Formula, Symmetry, Case, Method, Remark, Surface energy γ [J/m2]
rhombohedral FeAl₃O₆(2-1-13), "R3, #146", -, r²SCAN+U, -, 1.89
rhombohedral MgSi₂C₂(0001), "R-3m, #166", -, r2SCAN meta-GGA, may be polar, 2.29
orthorhombic LiAlAs₂(012), "Pca2₁, #29", -, r2SCAN meta-GGA, may be polar, 0.52
Mg6Cd2SeS7, I4/mmm, (111) surface, r2SCAN meta-GGA, -, 0.60
HgZn3BeSe5, P1, (032) surface, r²SCAN+rVV10, -, 0.52
monoclinic BaIn₄Se₇(001), "Pc, #7", -, r2SCAN meta-GGA, may be polar, 0.40
tetragonal Ag₂CdGeTe₄(101), "I-4, #82", -, r²SCAN+rVV10, -, 0.38
triclinic Y₇Ta₃O₁₈(001), "P-1, #2", -, r2SCAN meta-GGA, -, 2.63
CaIrSi2P, I4mm, (110) surface, DFT (PBEsol), -, 1.41
tetragonal Bi₁₂GeO₂₀(110), "I-4, #82", -, r2SCAN meta-GGA, -, 0.53
defect chalcopyrite CoGa₂S₄(100), -, -, r2SCAN meta-GGA, -, 0.68
cubic Ni₆PtO₈(100), "Fm-3m, #225", -, r²SCAN+U, -, 1.27
rhombohedral Mg₃W₂Mo₃N₁₀(01-12), "R3m, #160", -, r2SCAN meta-GGA, may be polar, 2.81
orthorhombic InAsTe(001), "Pnma, #62", -, r²SCAN+rVV10, -, 0.18
rhombohedral VW₄(10-10), "R-3m, #166", -, r2SCAN meta-GGA, -, 3.75
monoclinic Bi₂MnTiO₆(101), "P2₁, #4", -, r²SCAN+U, -, 0.86
trigonal ordered Mg₀.₁₂₅Zn₀.₈₇₅O(11-20), "P3m1, #156", -, r2SCAN meta-GGA, -, 1.21
rhombohedral Al₅BO₅(0001), "R3, #146", -, r2SCAN meta-GGA, may be polar, 1.49
Cd4N2Se, I-4, (123) surface, r2SCAN meta-GGA, -, 0.39
Mg2Cd3Se5, I-4m2, (100) surface, r²SCAN+rVV10, -, 0.54
Sn(C2H6)(HF)2F2·2H2O, P1, (100) surface, r²SCAN+rVV10, perhaps lowered by a distortion, 0.18
monoclinic CsGeH₃(100), "P2₁/m, #11", -, r²SCAN+rVV10, -, 0.21
Cu2Be13Te14, R3m, (0001) surface, r²SCAN+rVV10, may be polar, 0.83
monoclinic CdSn₂O₅(100), "C2/c, #15", -, r²SCAN+rVV10, -, 1.31